Simulation summary

hybrid DFT (HSE06) predicts that TiICl$_2$ (Amm2) has a maximum absolute local magnetic moment on Ti (atomic-sphere integration) of 0.74 μ_B.
DFT (r2SCAN) predicts that Sc6Pd5Cu (Immm) has a formation energy of -0.80 eV/atom.